Computed values

At the HSE06 on r2SCAN geometries level, an O atom (bonded to 3 Ga; 2.87 Å from the defect) at an O vacancy (charge 0; the missing O was bonded to 2 Ga and 1 Zn; nearest metals Ga at 1.6 Å, Ga at 1.6 Å, Zn at 2.3 Å, Ga at 2.9 Å and Ga at 3.2 Å) in Ga-Zn-O in the amorphous phase (Ga:Zn at. ratio 5:1) (remark: such values missed their lab check; a learned potential made the glass) shows a ¹⁷O C_Q of 6.38 MHz.